Calculated properties

1. O8SnZr3(10-1) surface (space group P2, no. 3): DFT (r2SCAN) surface energy 2.02 J/m2